First-principles data

Sn2InTeSe2 (Imm2) by r2SCAN meta-GGA → average volume per atom 28.8 A^3/atom
Ta3W4B2 (Cmmm) by r2SCAN meta-GGA → average volume per atom 14.1 A^3/atom
AuGeSiP3 (Cc) by r2SCAN+rVV10 → average volume per atom 19.6 A^3/atom
Hf3BeBN2 (R3m) by r2SCAN meta-GGA → average volume per atom 11.3 A^3/atom
Nb2TcSe (P4/nmm) by r2SCAN meta-GGA → average volume per atom 18.1 A^3/atom
SmLu3O6 (Ia-3) by r2SCAN meta-GGA → average volume per atom 14.5 A^3/atom
ordered Ta0.5Nb0.5MnCo2 (P4/mmm) by r2SCAN meta-GGA → average volume per atom 13.2 A^3/atom
thallium zinc oxide Tl2ZnO2 (P3m1) by rev-vdW-DF2 → average volume per atom 17.9 A^3/atom